Calculated properties

Q: What does MACE-MPA-0 (machine-learned potential) give for ZrW<sub>2</sub>CrC<sub>4</sub> (space group No. 160)?
A: The ΔH<sub>f</sub> is -0.1 eV per atom.

Q: What does DFT (r2SCAN) give for NbWCoAl<sub>6</sub> (space group No. 3)?
A: The ΔH<sub>f</sub> is -0.1 eV per atom.

Task: estimate the mBEEF result for UMo<sub>4</sub>C<sub>4</sub> (space group No. 87) (remark: doubtful: it includes the strain energy of another functional's geometry).
Answer: ΔH<sub>f</sub> -0.1 eV per atom

Q: What does DFT-PBEsol give for C1b MnPtSn?
A: The ΔH<sub>f</sub> is -0.3 eV per atom.

Task: estimate the DFT (LDA) result for Pb<sub>3</sub>HgSe<sub>4</sub> (space group No. 123).
Answer: ΔH<sub>f</sub> -0.4 eV per atom

Task: estimate the DFT-PBEsol result for CaNi2Ga (space group P63/mmc).
Answer: ΔH<sub>f</sub> -0.4 eV per atom

Q: What does PET-MAD-S 1.6 (machine-learned potential) give for CdGa4Sb4Se (space group R3m)?
A: The ΔH<sub>f</sub> is -0.3 eV per atom.

Q: What does SCAN give for Tl<sub>2</sub>HfBr<sub>5</sub>I (space group No. 107) (remark: doubtful: it includes the strain energy of another functional's geometry)?
A: The ΔH<sub>f</sub> is -1.4 eV per atom.